First-principles data

ScBi2AlO6 in P-6m2 was studied in MACE-MPA-0+D3(BJ) (machine-learned potential), where its ΔE_f equals -2.35 eV atom⁻¹. Within GGA-PBEsol, EuZnAlP2 in P21/m is found to have a largest atomic spin magnetic moment of 6.714 μB. face-centered cubic ruthenium metal was studied in PBEsol+SOC, where its density of electronic states g(E) within roughly 0.2 eV on either side of the Fermi level equals 1.104 states/eV per atom and its Fermi velocity averaged over the Fermi surface equals 6.581 10⁵ m/s. FeAlN2O8 in C2 was studied in GGA-PBEsol, where its largest atomic spin magnetic moment equals 3.838 μB.